{"compound": "UOs2SiC", "space_group": "Cmcm, no. 63", "system": "hydrogen at an interstitial site", "method": "DFT (r2SCAN)", "binding energy E_b of one inserted H atom [eV]": -0.58, "ΔV on adding one H atom [Å³]": 2.3, "change in total magnetic moment of the cell on adding one H atom [μ_B]": 0.04}
{"compound": "Hg2ZnSe3", "space_group": "Cc, no. 9", "system": "neutral missing selenium atom", "method": "r2SCAN+rVV10", "change in net spin moment caused by a single vacancy [μ_B]": 0.00}
{"compound": "KNa11BiNb3O16", "space_group": "Cm", "method": "DFT (r2SCAN)", "shear elastic modulus [GPa]": 41, "modulus of elasticity [GPa]": 101}
{"compound": "Cs3Y15Sn4Se14", "space_group": "P-1, no. 2", "method": "DFT (r2SCAN)", "shear elastic modulus [GPa]": 34, "modulus of elasticity [GPa]": 84}
{"compound": "PbGa2S4(012)", "space_group": "Fddd, no. 70", "method": "r2SCAN+rVV10", "γ_surf [J/m^2]": 0.51}
{"compound": "tetragonal Fe3B", "space_group": "I-4, no. 82", "method": "DFT (r2SCAN)", "density ρ [g/cc]": 7.53, "energy above the convex hull of competing phases [meV/atom]": 37, "crystal binding energy relative to isolated atoms [eV per atom]": 5.19, "density of states at the Fermi level [per eV per atom]": 0.51, "experiment": "density 7.3 g/cm³ (tetragonal, theoretical density)"}
{"compound": "La3AsS2", "space_group": "I4/mmm", "method": "DFT (r2SCAN)", "mean atomic volume [Å³ per atom]": 27.0}
{"compound": "SnAs2O7", "space_group": "P21/c", "system": "neutral O vacancy, O-rich", "method": "DFT (r2SCAN)", "formation enthalpy [eV]": 2.44}